Calculated properties

- (001) Ti₅NbRu₆ surface in Immm, No. 71, film thickness 13.0 Å: r2SCAN+SOC work function 4.53 eV
- (112̄0) CaYPt₄In₂ surface in P6̄m2, No. 187, film thickness 4.5 Å: DFT-PBEsol work function 3.93 eV
- BaSrGa2Al2 in P4mm, Ge substituting for Ga (site 1 of 2), 1 in 8: DFT (r2SCAN) substitution energy 0.00 eV
- NbMnAu₂ in P4/mmm, No. 123, neutral Hᵢ, 32 atoms per supercell, pure elements as reference: hybrid DFT (HSE06) (remark: doubtful: it includes the strain energy of another functional's geometry) formation energy -0.09 eV